First-principles data

When an As DB [one Al, one Ga, one In back-bonded] near the Al2O3/As-terminated In0.5Ga0.5As(001) interface (1.0 Å into the In0.5Ga0.5As from interface 2, the lower As-terminated (001) face of In0.5Ga0.5As against Al2O3, total charge 0, reaction: As-H + HF → As-F + H2) is calculated with HISS (remark: one path at one site in one model; an end point may not be fully relaxed; more than one step, with one saddle converged; not checked against measurements), the energy of the activated complex (ref. charge-neutral passivated site alone and free HF) is 1.12 eV.
We ran r2SCAN + T-matrix and Boltzmann transport on Nb(In) in bixbyite indium sesquioxide (In(C2) site, q = +2, without phonon-carrier scattering, n_def = 1e20 cm⁻³) (remark: this method missed its lab check on dopants that give free carriers; the defect's scattering is probably a little low) and found that its reduction in lattice thermal conductivity at 300 K is 8.1 % and its increase in inverse thermal conductivity at 300 K is 6.6 m K/kW.
We ran r2SCAN+rVV10 on a free-standing (011) film of 8 cation layers cut from non-polar orthorhombic (Pbcn) ZrO2 (indexed on a 5.0 × 5.6 × 5.2 Å cell, with 3 H2O taken up on each face per 38 Å² cell) (remark: not checked against measurements; the Pbcn crystal isn't quite a minimum; sensitive to the arrangement of H) and found that its relaxation of the metal-layer spacing d_7,8 compared with the bulk crystal (first layer on the side with the higher vacuum energy level) is -1.9 %.
We ran ωB97M-V//PBE0-D3(BJ) on the gas-phase reaction Ir(allyl)(chd) + NH3 → Ir(NH2)(chd) + propene (chd: 1,3-cyclohexadiene) (remark: not checked against measurements; the barrier from the reactants' complex may be much higher) and found that its single-step enthalpy barrier at 298 K from separated reactants is 72.3 kJ/mol, its one-step Gibbs free energy barrier at 298 K and 1 bar relative to the separated reactants is 118 kJ/mol, its one-step Gibbs free energy barrier at 500 K and 1 bar relative to the separated reactants is 150 kJ/mol and its one-step Gibbs free energy barrier at 700 K and 1 bar relative to the separated reactants is 181 kJ/mol.
We ran r2SCAN+rVV10 on ZrF4 adsorbed on bare Cu(111) (coverage 1.14 per nm², intact) and found that its Q_Bader(adsorbate), net is -0.15 e and its adsorbate-induced work-function shift, Δφ is 0.41 eV.
We ran r2SCAN with semicore states on an In atom (bonded to 6 O at 2.13 to 2.30 Å) in amorphous mixed oxide of indium, gallium and zinc in the atomic proportions 1:3:6 (defect-free quenched configuration #4) (remark: such values missed their lab check, which had only other elements; a learned potential made the glass) and found that its ¹¹⁵In nuclear quadrupole coupling constant (C_Q) is 189 MHz.
When interstitial H near the SiO2/Si(110) interface (d = 1.5 Å into Si from interface 1, 2-fold Si coordination for q = +1, 1-fold for q = -1) is calculated with hybrid DFT (HSE06) (remark: one site in one model; its depth differs with its charge; this method missed its lab check; includes rebonding), the ΔQ (+1/-1) is 5.0 amu^½ Å.
We ran rev-vdW-DF2//r2SCAN+rVV10 on the reaction SiMe2(NMe2)2 → SiMe2(NMe2)* + NMe2* (SiMe2(NMe2)2 = bis(dimethylamino)dimethylsilane) on clean W(110) (in-plane cell area 1.13 nm²) (remark: r2SCAN+rVV10 missed its lab check on barriers; crowded by its periodic images) and found that its transition-state energy relative to the adsorbed state is 0.21 eV and its ΔE‡ relative to the separated reactants is -1.39 eV.
When the reaction Ti(CH3)2Cp2(g) + 17/2 [AlH(CH3)2]2(g) → Al3Ti(s) + 2 AlCp(g) + 12 Al(CH3)3(g) + 17/2 H2(g) is calculated with r2SCAN+rVV10//rev-vdW-DF2 (remark: this method missed its lab check, putting depositions too far uphill), the electronic energy change of the reaction, ΔE is 8.69 eV, the Gibbs free energy of reaction at 200 °C and 1 bar partial pressure of each gas is -1.10 eV, the Gibbs free energy of reaction at 300 °C and 1 bar partial pressure of each gas is -2.96 eV and the Gibbs free energy of reaction at 400 °C and 1 bar partial pressure of each gas is -4.82 eV.
When La(Ga) in indium gallium zinc oxide (R3m) (atoms exchanged with reservoirs of the pure elements) is calculated with rev-vdW-DF2 with HSE06 band edges (remark: not converged with the cell's size; not checked against measurements), the formation energy (EF = Eg/2) is -1.65 eV and the most stable charge state with the Fermi level at midgap is 0.00 e.
We ran ωB97M-V//r2SCAN+rVV10 on benzotriazole adsorbed on hydroxylated α-Al2O3(0001), with 15.3 bridging OH per nm² (intact molecule, surface coverage 0.73 nm^-2) (remark: not checked against measurements) and found that its energy of adsorption, negative when adsorption is favorable is -1.04 eV.
We ran r2SCAN-D4//ωB97X-D3(BJ) on the gas-phase dissociative ionization e⁻ + Fe(CO)2(NO) → Fe(CO)2⁺ + NO + 2 e⁻ (remark: not checked against measurements) and found that its thermochemical threshold at 0 K is 9.64 eV.
We ran ωB97X-D3(BJ) on the insertion reaction WO2Cl2 + SiCl2 → WO2(SiCl3)Cl in the gas phase and found that its W–Cl distance in the product (broken bond) is 3.70 angstrom, its MBO of the broken W–Cl bond in the product is 0.05, its W–Si internuclear separation for the product's new bond is 2.54 angstrom, its Mayer bond order of the new W-Si bond in the product is 0.86, its Si–Cl internuclear separation for the product's new bond is 2.03 angstrom and its Mayer bond order of the new Si-Cl bond in the product is 1.21.
We ran DFT (r2SCAN) on a Ga atom (bonded to 4 O; 3.66 Å from the defect) at interstitial H (charge -1; as a hydroxyl; nearest metals Zn at 2.5 Å, Zn at 2.5 Å, Zn at 2.5 Å, Ga at 3.2 Å and Ga at 3.2 Å) in amorphous mixed oxide of indium, gallium and zinc in the atomic proportions 1:2:1 (remark: not checked against measurements; a learned potential made the glass; metals trap two of the electrons, and in HSE06 such forms are almost never as stable as charge +1; includes a lasting rearrangement of the glass; without the cell's charged background, about 0.2 eV higher per unit of positive charge; with the core hole its sign may differ) and found that its Ga 1s binding energy shift in the initial-state approximation, relative to the Ga mean in the pristine film is -0.13 eV and its initial-state Ga 1s core-level binding energy shift relative to the same atom in the defect-free structure is -0.07 eV.
When the gas-phase dissociation AlH(NMe2) → Al(NMe2) + H is calculated with ωB97M-V//ωB97X-D3(BJ) (remark: not checked against measurements), the BDE(0 K) is 1.62 eV.
We ran DFT (r2SCAN) on a Si dangling bond (backed by two Ge and one Si) near the interface of HfO2/SiO2 on Si0.75Ge0.25(001) strained to Si (0.6 Å into the Si0.75Ge0.25 from interface 4, the lower (001) face of Si0.75Ge0.25 against SiO2, total charge 0, reaction: Si-H → bare Si + H on a nearby anion) (remark: one path at one site in one model; the products have a lower arrangement; the same calculation in HSE06 missed its lab check) and found that its reverse reaction barrier is 0.38 eV and its reaction energy is 1.94 eV.
When gaseous Ru(PhEt)(tBu-dad) (PhEt: ethylbenzene, tBu-dad: 1,4-di-tert-butyl-1,4-diazabutadiene) is calculated with PBE0-D3(BJ), the shortest Ru-C bond length (center to ligand) is 2.196 angstrom, the maximum Ru-C distance between the central atom and its ligands is 2.221 angstrom, the Ru-N bond distance, center to ligand is 2.012 angstrom, the intrinsic atomic orbital partial charge on the central ruthenium is 0.59 e and the Bader partial charge on the Ru centre is 0.82 e.
When Ru(i) in hexagonal cadmium(II) sulfide is calculated with hybrid DFT (HSE06) (remark: a lower state may be missing; less sure for a partly filled d or f shell; a charge may not be stable; this method missed its lab check), the transition level ε(3+/2+) measured from the VBM is 0.05 eV and the transition level ε(3+/2+) measured down from the CBM is 2.18 eV.
We ran PBE0-D3(BJ)//ωB97X-D3(BJ) on the gas-phase dissociative ionization e⁻ + SiCl3(NEtMe) → SiCl2(NEtMe) + Cl⁺ + 2 e⁻ (remark: not checked against measurements) and found that its thermochemical threshold at 0 K is 17.59 eV.
When the perovskite compound SrTiO3 ((110) film clamped to the lattice of LaNiO3, space group Imm2, pseudocubic axes a ≤ b, single domain at 0 K and fixed strain) is calculated with DFT (PBEsol) (remark: the same calculation in r2SCAN+rVV10 missed its lab check; functionals disagree over twofold along one direction; functionals disagree on whether it's polar; the cell is polar, so this may be a frozen ferroelectric's response; omits the quantum motion that keeps real SrTiO3 non-polar), the directionally averaged static relative permittivity εr is 260, the through-thickness static relative permittivity is 298, the static k-value in the a direction is 331, the εb(0) is 345 and the c-axis static dielectric constant is 104.
We ran harmonic transition-state theory on optB88-vdW//rev-vdW-DF2 on *CH2NHC → *CHNHC + *H over Ru(10-11) (remark: the same calculation in rev-vdW-DF2 missed its lab check on barriers) and found that its log10 of the forward rate constant in s⁻¹ at 200 °C is 9.1, its log10 of the forward rate constant in s⁻¹ at 300 °C is 9.8, its log10 of the forward rate constant in s⁻¹ at 400 °C is 10.3 and its 300 °C reverse rate constant per site at unit coverages, log10(k/s⁻¹) is 7.2.
When the gas-phase ion-pair formation e⁻ + TiCl3(NH3) → TiCl3⁻ + NH3⁺ + e⁻ is calculated with ωB97M-V//ωB97X-D3(BJ) (remark: not checked against measurements), the thermochemical threshold at 0 K is 9.23 eV.
We ran DD-r2SCAN + one-dimensional multiphonon theory with HSE06 coupling on Zr(La) in hexagonal lanthanum(III) oxide (P-3m1) (spin-polarized, total moment 1 μB at charge state 0 and 0 μB at charge state -1) (remark: such values missed their lab check badly, and real capture can be far faster) and found that its σn (direct multiphonon, 300 K, q = 0) is 3.8e-14 cm².
When F on O's site in ferroelectric LiTaO3 (R3c) is calculated with r2SCAN with HSE06 band edges + a polaron self-interaction correction (remark: such peaks were too low in GaN; this method missed its lab check on levels), the emission peak energy for radiative hole capture in charge state 0 is 4.15 eV.